Simulation summary

Q: What does harmonic transition-state theory on RPBE//rev-vdW-DF2 give for the decomposition of AlH(CH3)2* to AlH(CH3)* + CH3* on the (110) face of NiAl terminated by both aluminum and nickel and carrying 12.8 Al adatoms per square nanometer (surface cell area 0.94 nm²) (remark: the surface itself rearranges)?
A: The log10 of the forward rate constant in s⁻¹ (200 °C) is 10.7, the log10 of the forward rate constant in s⁻¹ (300 °C) is 11.0, the log10 of the forward rate constant in s⁻¹ (400 °C) is 11.3 and the log10 of the reaction probability per collision from the gas (300 °C) is -0.3.

Task: estimate the PBE0-D3(BJ)//ωB97X-D3(BJ) result for the gas-phase ligand exchange Mo(CH2CHCH2)Cp(CO)2 + AlH3 → MoH(CH2CHCH2)(CO)2 + AlH2Cp (remark: not checked against measurements).
Answer: transition-state enthalpy at 298 K (relative to the separated reactants, singlet path, step 1 of 2) 44.5 kJ/mol

Task: estimate the r²SCAN result for substitutional germanium on the zinc site in ZnInGaO4 (#160) (ordered host, defect in charge state +2).
Answer: on-site force constant of Ge (softest direction) 28.0 eV/Å², on-site force constant of Ge (intermediate direction) 35.2 eV/Å² and on-site force constant of Ge (stiffest direction) 35.2 eV/Å²

Task: estimate the r²SCAN result for an O atom (neighbours Ga at 2.10 Å (which has 5 O), In at 2.16 Å (6 O), In at 2.17 Å (6 O), In at 2.28 Å (4 O); 3.08 Å from the defect) at an O vacancy (charge +1; the missing O was bonded to 4 In; nearest metals In at 2.1 Å, In at 2.2 Å, In at 2.6 Å, In at 2.6 Å and In at 3.7 Å) in amorphous multicomponent oxide with In, Ga and Zn cations in a mole ratio of 3:1:1 (remark: a learned potential made the glass; it may ionize in a larger cell; this form is never the stable one in HSE06).
Answer: net s spin on the atom (in its PAW sphere) 0.007 electrons and net p spin on the atom (in its PAW sphere) 0.038 electrons

Q: What does LDA give for Gd-doped wurtzite AlN with Gd on 16.7% of cation sites ((0001) film, in-plane biaxial strain -2%, a single quasi-random Al40Gd8N48 configuration) (remark: not checked against measurements)?
A: The longitudinal sound speed along c at open circuit is 8.54 km/s.

Q: What does harmonic transition-state theory on rev-vdW-DF2 give for the reaction N2H4* → 2 NH2* on Ru(0001) precovered with 1.3 PhEt per nm² (1.59 nm² cell, PhEt: ethylbenzene) (remark: this method missed its lab check on clean surfaces' barriers; any barrier to entering the layer is left out)?
A: The log10 of the reaction probability per collision from the gas (300 °C, if the layer doesn't block it) is 0.0.

Q: What does transition-state theory on r2SCAN+rVV10 give for the reaction [CHO2]* + Mo(CO)6 → [CHO2]Mo(CO)5* + CO at a full inhibitor layer of HCOOH (bound by HCOOH → CHO2* + ½ H2; 7.2 per nm²) on clean Mo(110) surface (in-plane cell area 1.54 nm², pressure of the gas 10 Pa) (remark: not checked against measurements; with estimated vibrations)?
A: The log10 of the net rate per site in s⁻¹, ignoring competing reactions (150 °C) is -18.5, the log10 of the net rate per site in s⁻¹, ignoring competing reactions (250 °C) is -15.7 and the log10 of the net rate per site in s⁻¹, ignoring competing reactions (350 °C) is -13.7.

Q: What does HSE06 on r2SCAN+rVV10 geometries give for Zr-alloyed SrTiO3 perovskite with 6 Zr on the Ti sublattice per 8 formula units (single quasirandom configuration, fully relaxed at zero pressure) (remark: not checked against measurements)?
A: The energy relative to 0.25 perovskite SrTiO3 + 0.75 perovskite SrZrO3 is 57.1 meV per formula unit.

Q: What does HSE06 give for near-interfacial V_O in an amorphous Al2O3/In3GaZn2O8 bilayer, both layers amorphous (2.2 Å into the amorphous Al2O3 from interface 1, total charge 0, reaction: the O vacancy + H2 → 2 H on its cations) (remark: one path at one site in one model; may include a change elsewhere in the stack; not checked against measurements)?
A: The reverse barrier is 0.30 eV.

Task: estimate the GGA-PBEsol result for sphalerite-structure AlN:(Zn,Ti) with 25 at.% Zn and 25 at.% Ti relative to all cations (fully relaxed, single Al24Zn12Ti12N48 SQS) (remark: not checked against measurements).
Answer: lattice constant a 4.471 Å

Task: estimate the r²SCAN result for Mn_Ga at the Ga core of the 90° Shockley partial dislocation in GaAs (#216) (Burgers vector 1/6⟨112⟩, line along ⟨110⟩, glide plane (111), core structure: glide set, with the double-period reconstruction, one defect per 16.0 Å of line).
Answer: distance from Mn to its nearest atom (in the bulk, charge -1) 2.49 Å, Löwdin charge of Mn (in the bulk, charge -1) 1.06 e and Hirshfeld moment of Mn (in the bulk, charge -1) 4.35 μB

Q: What does CCSD(T)//PBE0-D3(BJ) give for the gas-phase reaction TeHPh → TeH + Ph (remark: not checked against measurements; spin-orbit coupling is treated only roughly)?
A: The bond dissociation enthalpy at 298 K is 265.4 kJ/mol.

Q: What does ωB97M(2)//PBE0-D3(BJ) give for the gas-phase reaction Ir(MeCp)(chd) → IrH(chd) + cyclo[C(CH2)CHCHCHCH] (chd: 1,3-cyclohexadiene) (remark: not checked against measurements)?
A: The reaction enthalpy at 298 K is 402.0 kJ/mol.

Q: What does LAK on r2SCAN geometries give for an O atom (bonded to 1 In and 3 Zn; 2.54 Å from the defect) at interstitial H (charge -1; as H on metal; nearest metals Zn at 1.7 Å, In at 1.7 Å, Zn at 2.5 Å, In at 3.1 Å and In at 3.3 Å) in amorphous multicomponent oxide with In, Ga and Zn cations in a mole ratio of 5:1:3 (remark: such values missed their lab check; a learned potential made the glass; usually not the lowest form at this charge)?
A: The quadrupole coupling C_Q of ¹⁷O is 2.37 MHz.

Q: What does PBE0-D3(BJ)//ωB97X-D3(BJ) give for the gas-phase dissociative electron attachment e⁻ + SnOCl2 → SnCl2⁻ + O (remark: not checked against measurements)?
A: The thermochemical threshold energy at 0 K is 0.56 eV.

Q: What does rev-vdW-DF2 give for CH3CH2CH2CH2(ads) on TiN(100) with N/Ti termination (remark: this method missed its lab check)?
A: The formation energy (against CH4(g) and H2(g)) is 2.36 eV.